DFT results

Calculations on polar orthorhombic (Pca21) HfO2 with Sr on 9.38% of the cation sites and compensating vacancies on 4.69% of the O sites (stress-free, one quasi-random Hf29Sr3O61 cell) with r2SCAN+rVV10 (remark: the polar phase is strongly distorted) yield a mean Born effective charge of Sr of 2.59 e, a mean Born effective charge of Hf of 5.14 e and a mean Born effective charge of O of -2.57 e. Calculations on an O atom (bonded to H and C, and to Zr of the surface; donating an H bond to O) of intact adsorbed iPrOH on bare monoclinic ZrO2(-111) (coverage 0.75 per nm²) with r2SCAN ΔSCF on r2SCAN+rVV10 geometries (remark: not checked against measurements) yield a core-level O 1s binding-energy shift (relative to O bonded to H and C in gaseous iPrOH) of -0.94 eV, an initial-state part of the O 1s shift (relative to O bonded to H and C in gaseous iPrOH) of 1.23 eV and a final-state (screening) part of the O 1s shift (relative to O bonded to H and C in gaseous iPrOH) of -2.17 eV. With r2SCAN+rVV10, we obtain for the reaction Zr(NMe2)4 → C8H23N4Zr* + H* (by C-H scission; Zr(NMe2)4 = tetrakis(dimethylamido)zirconium) at a full inhibitor layer of butanethiol (bound by BuSH → C4H9* + S* + ½ H2; 2.7 per nm²) on W(110) (clean surface) (simulation cell cross-section 1.48 nm²) (remark: not checked against measurements) a transition-state energy (relative to the separated reactants) of -0.14 eV, an activation barrier (from the adsorbed state) of 0.42 eV, a shift of the transition-state energy by the inhibitor (inhibited less uninhibited surface, each at its best site) of 3.64 eV and a reaction energy (from the separated reactants to the adsorbed products) of -0.46 eV. Calculations on a Ga atom (neighbours O at 1.83, 1.84, 1.84 and 1.92 Å; nearest metal Zn at 2.74 Å) in amorphous Ga-Zn mixed oxide with a molar Ga-to-Zn ratio of 1:1 (quenched structure 2, no defects) with r2SCAN ΔSCF (remark: not checked against measurements; a learned potential made the glass) yield a core-level Ga 2p binding-energy shift (relative to its element's mean in the defect-free film) of 0.05 eV. Calculations on the gas-phase ion-pair formation e⁻ + Si(iPr)F2 → SiF2⁻ + iPr⁺ + e⁻ with PBE0-D3(BJ)//ωB97X-D3(BJ) (remark: not checked against measurements) yield a thermochemical threshold energy at 0 K of 8.50 eV. With rev-vdW-DF2, we obtain for Ti(NH)Br4* → TiBr4* + NH* on N/Ti-terminated TiN(100) (remark: this method puts whole depositions too far uphill) a reaction energy (each species adsorbed separately) of 0.34 eV. With r²SCAN, we obtain for La substituted at the Ta position in non-crystalline Ta4N5 (arithmetic mean over sites) (remark: not checked against measurements; a learned potential made the glass) a substitution energy (against bulk La and bulk Ta) of 0.11 eV. Calculations on the reaction GaCl3(g) + H* → GaCl2* + HCl(g) (exchange with a surface group; the two bonds swap partners) at a surface Si atom on Si(110)-H surface (periodic surface cell, 1.25 nm²) with transition-state theory on HSE06-D3(BJ)//r2SCAN+rVV10 (remark: not checked against measurements; a higher saddle may lie on the way; other bonds change too) yield a log10 of the rate of crossing the barrier in s⁻¹ (from the gas at 1 Torr, per free site, 400 °C) of -4.0, a log10 of the rate of crossing the barrier in s⁻¹ (from the gas at 1 Torr, per free site, 600 °C) of -2.6, a log10 of the rate of crossing the barrier in s⁻¹ (from the gas at 1 Torr, per free site, 800 °C) of -1.6, a log10 of the rate of crossing the barrier in s⁻¹ (from the gas at 1 Torr, per free site, 1000 °C) of -0.9, a log10 of the rate constant of crossing the barrier in s⁻¹ (from the adsorbed state, 400 °C) of 2.3 and a log10 of the rate constant of crossing the barrier in s⁻¹ (from the adsorbed state, 600 °C) of 4.8. Calculations on an O atom (bonded to 1 In, 1 Ga and 2 Zn at 1.88 to 2.48 Å) in amorphous In-Ga-Zn-O (In:Ga:Zn = 2:1:1) (quenched structure 1, no defects) with r2SCAN with semicore states (remark: such values missed their lab check; a learned potential made the glass) yield a quadrupole coupling C_Q of ¹⁷O of 4.40 MHz. With CCSD(T) with measured sublimation enthalpies, we obtain for the reaction Ru(EtCp)(dmpd)(g) + 2 CH3OH(g) → Ru(s) + 7 C2H4(g) + 2 CO(g) (dmpd: 2,4-dimethylpentadienyl) a reaction enthalpy at 298 K of 4.33 eV. Calculations on a single Co adatom on Co(0001) with Ru in a quarter of its top layer with RPBE (remark: not checked against measurements; the added element's arrangement is assumed) yield a hopping diffusion barrier in the easiest direction of 0.383 eV. With rev-vdW-DF2, we obtain for a cluster of 5 Pd atoms on the bare (0001) surface of α-Al2O3 (not reacted with the substrate) (remark: the same calculation in r2SCAN+rVV10 missed its lab check; the flat form isn't level) an energy of the heaped or upright form less the flat-lying form of -0.16 eV. Calculations on the gas-phase dissociation BMe2(NHtBu) → BMe(NHtBu) + CH3 with ωB97M-V//ωB97X-D3(BJ) (remark: not checked against measurements) yield a bond dissociation energy at 0 K of 4.39 eV. With r2SCAN-D4/SMD//B3LYP-D4 with no outer waters, we obtain for the uptake of one C6H6O2 molecule by [WO2(OH)2(H2O)2](aq) to produce [WO(C6H4O2)(OH)2(H2O)](aq) with loss of 2 H2O (ligand, in any protonation state: catecholate) (remark: not checked against measurements, and ωB97M-V/SMD's mean absolute error on binding constants is 8.1 log units) a log10 of the equilibrium constant at 25 °C of 4.6. With scalar-relativistic r2SCAN, we obtain for an isolated pair of neutral Cr and Pd atoms (lowest electronic state found, relative to the separate atoms) (remark: not checked against measurements) an interaction energy (0.6 Å apart) of 1000.6 eV, an interaction energy (0.7 Å apart) of 548.6 eV, an interaction energy (0.8 Å apart) of 313.9 eV, an interaction energy (0.9 Å apart) of 187.1 eV, an interaction energy (1 Å apart) of 114.5 eV and an interaction energy (1.1 Å apart) of 70.74 eV. With DD-PBE0 on HSE06 geometries, we obtain for fluorine substituting for oxygen next to the gallium vacancy in β-Ga2O3 (charge -1, spin 1/2, on the Ga site with 4 O at a mean 1.84 Å and the O site with 3 Ga at a mean 1.91 Å, about Cs symmetry, nucleus: Ga with 6 O at 1.96 to 2.04 Å, part of the defect, 3.71 Å from the atom with the most spin) a quadrupole coupling eQVzz/h of ⁶⁹Ga of 21.0 MHz and a net spin on the atom (in its Voronoi cell) of 0.000 electrons.